Simulation summary

At the DFT (r2SCAN) level, Ba₃Au₃Zn₂ [Cmcm] shows a calculated electronic band gap of 0.00 eV. According to r²SCAN+rVV10, C₈H₁₃NO₇ [P-1] has a calculated electronic band gap of 3.03 eV. At the DFT (r2SCAN) level, AgGa₂ [P4/mmm] shows a calculated electronic band gap of 0.00 eV. According to DFT (r2SCAN), Sc₃Rh₂Pd [P4/mmm] has a calculated electronic band gap of 0.00 eV.